Calculated properties

Q: What does r2SCAN+rVV10 give for monoclinic K6Li3Al3Sb2As4 (space group C2/c, monoclinic)?
A: The V/N is 26.2 Å³ per atom.

Q: What does r2SCAN+rVV10 give for hexagonal TlSbO3 (space group P6_322, hexagonal) (remark: no self-trapped carrier was found)?
A: The self-trapping energy for holes is 0.00 eV.

Task: estimate the r2SCAN result for cubic Ni12Si3As (space group Im-3m, cubic).
Answer: V/N 10.6 Å³ per atom

Task: estimate the r2SCAN result for rhombohedral BiPdZr8As3Te8 (space group R-3m, rhombohedral).
Answer: V/N 25.9 Å³ per atom

Task: estimate the r2SCAN+U result for tetragonal Ce7Ni2O16 (space group I4_1/amd, tetragonal).
Answer: B0 179 GPa

Task: estimate the r2SCAN+rVV10 result for a (230)-oriented orthorhombic AgCd2AlS4 surface (space group Pmn2_1, orthorhombic) (remark: perhaps lowered by a distortion).
Answer: surface energy per unit area 0.57 J m⁻²

Q: What does r2SCAN+rVV10 give for hexagonal RbLa2InGeTe2 (space group P6_3/mmc, hexagonal)?
A: The calculated density is 5.57 g/cm³, the signed distance to the hull of all other phases (positive above) is 128 meV/atom, the atomization energy per atom is 4.20 eV per atom and the N(EF) is 0.42 per eV per atom.

Task: estimate the r2SCAN+rVV10 result for MoIn32Sn15Te16 (space group P-4).
Answer: modulus of elasticity in shear 15 GPa and modulus of elasticity in tension 40 GPa